DFT results

Q: What does PET-OMat-S+D3(BJ) (machine-learned potential) give for grumiplucite (HgBi2S4)?
A: The formation energy per atom is -0.42 eV/atom.

Q: What does PET-OMat-S (machine-learned potential) give for Cd1 Mg5 S2 Se3 Te1 in Pmm2?
A: The formation energy per atom is -1.05 eV/atom.

Q: What does DFT-r2SCAN give for ZrNbP in I4/mmm?
A: The formation energy per atom is -1.13 eV/atom.

Q: What does DFT-PBEsol give for CrCu3As2 in P-4m2?
A: The formation energy per atom is 0.01 eV/atom.